DFT results

Formula & Symmetry & System & Theory & Remark & Result \\
\hline
a free-standing (101) film of 8 cation layers cut from polar orthorhombic (Pca21) ZrO2 & - & polar axis c, with 2 × (F⁻ added on the positive face and O replaced by F on the negative face) per 37 Å² cell & HSE06 on r2SCAN+rVV10 geometries & not checked against measurements & bulk energy of the parent phase with respect to monoclinic P21/c bulk 62.7 meV per cation; vacuum level difference between the polar faces (positive minus negative) 1.88 eV; IP − IP_bare (each from the bulk valence band edge and averaged over both faces) -0.06 eV \\
gas-phase reaction YCl2(OSiMe3) → YCl2 + OSiMe3 & - & - & a collision-limit estimate on r2SCAN-D4//PBE0-D3(BJ) & not checked against measurements & log₁₀ of the upper-bound high-pressure-limit rate coefficient in s⁻¹ at 200 °C -41.4; log₁₀ of the upper-bound high-pressure-limit rate coefficient in s⁻¹ at 300 °C -30.9; log₁₀ of the upper-bound high-pressure-limit rate coefficient in s⁻¹ at 400 °C -23.5 \\
amorphous InGaZnO4 of low density (4.75 g/cm³) & - & O atom (neighbours Zn at 1.89 Å (which has 3 O), Zn at 1.96 Å (4 O), In at 2.08 Å (3 O); 4.04 Å from the defect) at an O vacancy (charge +1; the missing O was bonded to 2 In and 1 Zn; nearest metals In at 2.1 Å, Zn at 2.5 Å, In at 2.5 Å, Ga at 3.1 Å and Ga at 3.6 Å) & LAK on r2SCAN geometries & not checked against measurements; a learned potential made the glass; this form is never the stable one in HSE06 & isotropic ¹⁷O hyperfine constant a_iso -56.3 MHz; smallest-magnitude principal component of the oxygen-17 hyperfine interaction -45.2 MHz; principal ¹⁷O HFCC (middle in magnitude) -45.6 MHz; largest-magnitude principal value of the ¹⁷O hyperfine tensor -78.2 MHz \\
Langmuir–Hinshelwood step cyclo[CCCHCHCHCH](a) + O(a) → cyclo[CCCCHCHCH](a) + OH(a) over Rh(211) & - & - & optB88-vdW//rev-vdW-DF2 & not checked against measurements & reaction energy at infinite separation of the adsorbed species 0.13 eV \\
the gas-phase dissociation Si(NMe2)3(OEt)⁺ → Si(NMe2)3 + OEt⁺ (rearranged) & - & - & ωB97M-V//ωB97X-D3(BJ) & not checked against measurements & ΔE_diss(0 K) 4.25 eV \\
Mo(OH)Cl4(a) + H(a) → MoCl4(a) + H2O(a) on tetragonal MoSi2(112) (Si-terminated) & - & - & r2SCAN+rVV10//rev-vdW-DF2 & the same calculation in rev-vdW-DF2 missed its lab check; the surface itself rearranges; the saddle is only one stage's, and another may be higher; DFT didn't follow the whole path & activation energy E_a (reference: reactants adsorbed separately) 1.78 eV \\
gaseous IrF2 & - & name: iridium difluoride & ωB97M-V//ωB97X-D3(BJ) & - & proportion of Ir 6s character in the extra electron's orbital in the optimised anion structure 57 %; proportion of Ir 5d character in the extra electron's orbital in the optimised anion structure 40 %; rms radius of the added electron's orbital at the anion equilibrium geometry 1.6 Å \\
monoclinic HfO2 & P21/c & F on O's site, threefold O site, charge +1, no free-carrier scattering, 1e20 defects/cm³ & HSE06 (partly with r2SCAN force constants) + T-matrix and Boltzmann transport & the same calculation in r2SCAN missed its lab check on dopants that give free carriers; the defect's scattering is probably a little low; the host's anharmonic force constants fit less well than usual & average rate of phonon scattering by defects at 1.5 THz from bond-stiffness changes alone 0.37 ns⁻¹; average rate of phonon scattering by defects at 2 THz from bond-stiffness changes alone 1.3 ns⁻¹; average rate of phonon scattering by defects at 3 THz from bond-stiffness changes alone 7.8 ns⁻¹; average rate of phonon scattering by defects at 4 THz from bond-stiffness changes alone 19 ns⁻¹; average rate of phonon scattering by defects at 6 THz from bond-stiffness changes alone 30 ns⁻¹; average rate of phonon scattering by defects at 8 THz from bond-stiffness changes alone 47 ns⁻¹ \\
reaction Co(acac)* + H* → Co* + Hacac* on Co/Si-terminated CoSi(100) & - & Hacac: acetylacetone (enol), acac: acetylacetonate & r2SCAN+rVV10//rev-vdW-DF2 & the same calculation in rev-vdW-DF2 missed its lab check; the energy of spin polarization is rev-vdW-DF2's; may be too high, as its change with spin is borrowed; the saddle is only one stage's, and another may be higher; DFT didn't follow the whole path; the slab's lower magnetic state isn't used & activation energy E_a (reference: reactants adsorbed separately) 1.97 eV \\
Si at the Mo(110)/β-Si3N4(0001) coincidence interface & - & one solute atom per 1.05 nm², with Si3N4 strained 3.6% and 1.5% to fit a 15:2 surface-cell match at 19.5° rotation & RPBE & not checked against measurements; an idealized interface, with no sites tried inside the Si3N4 & E_seg,min (from a bulk Mo substitutional site, negative if bound) -0.69 eV \\
gas-phase reaction BiCl2(NEtMe) → BiCl2 + NEtMe & - & - & PBE0-D3(BJ) & - & interatomic distance from bismuth to the nitrogen atom of the leaving ligand in the reactant 2.110 Å; total Mayer-Wiberg bond order to the leaving ligand 0.90; relaxed force constant of the cleaved bond, before cleavage 226 N/m; total Bader charge of the departing ligand in the reactant complex -0.40 e; non-ZPE-corrected dissociation energy to fragments in their unrelaxed geometries 212 kJ mol⁻¹ \\
Ti solute at the (10-12)[1-210] symmetrical tilt grain boundary in hcp Ru & - & substitutional at the most compressed Ru site, one solute per 0.69 nm² & DFT (r2SCAN) & this method missed its lab check & energy change on moving the solute from a substitutional site in bulk Ru to the segregation site -0.23 eV \\
the gas-phase dissociative electron attachment e⁻ + CoCl2(NMe3) → CoCl(NMe3) + Cl⁻ & - & - & PBE0-D3(BJ)//ωB97X-D3(BJ) & not checked against measurements & thermodynamic energy threshold E_thr at 0 K 0.32 eV \\
gaseous (CH3)2CHNHNNC(CH3)2 & - & - & ωB97M-V//ωB97X-D3(BJ) & not checked against measurements & adiabatic IP 6.03 eV \\
a-HfO2/a-In2O3 interface with a nearby oxygen vacancy & - & 1.3 Å into the amorphous In2O3 from interface 1, total charge +2, reaction: H in the O vacancy + H on a nearby anion → the vacancy + H2 & HISS & one path at one site in one model; not checked against measurements & energy of the transition state relative to the final state 0.34 eV \\
Si(CH3)(N(C(CH3)(NCH3))(CH3)) adsorbed on Cu(111) & - & - & RPBE//rev-vdW-DF2 & the same calculation in rev-vdW-DF2 missed its lab check & formation energy relative to CH4(g), NH3(g), SiH4(g) and H2(g) 6.17 eV \\